Calculated properties

AlGaP$_2$ (space group No. 156) / DFT-PBEsol / lattice constant a: 3.847 Å / length of lattice vector c: 6.334 Å / theoretical density: 3.245 g cm⁻³ / mean distance to the closest neighbouring atom: 2.359 Å
InAlP2 (space group P-4m2), +1.6% biaxial strain in the (100) plane / DFT-PBE / hole eff. mass (directional harmonic avg.): 0.249 m_e